alpha-ThCl4: calculated and measured properties

Formation energy. Calculations give -2.521 eV/atom with DFT-r2SCAN, -2.392 eV/atom with PET-OMat-S (machine-learned potential), -2.37 eV/atom with DFT-HSE06, -2.258 eV/atom with DFT-PBEsol, -2.589 eV/atom with r2SCAN+rVV10, -2.522 eV/atom with r2SCAN+SOC and -2.58 eV/atom with r2SCAN+D4. Measurements give -1186.8 kJ/mol, or -2.4601 eV/atom (formation enthalpy, tetragonal, 298 K).

Density. Calculations give 4.54 g/cm³ with DFT-r2SCAN, 4.64 g/cm³ with r2SCAN+D4, 4.71 g/cm³ with r2SCAN+rVV10 and 4.475 g/cm³ with DFT-HSE06. Measurements give 4.64 g/cm³ (tetragonal).

Lattice constant c. Calculations give 12.88 Å with DFT-HSE06. In the lab it is 12.924 Å (α (tetragonal)).

Lattice constant a. Calculations give 6.563 Å with DFT-HSE06. In the lab it is 6.408 Å (α (tetragonal)).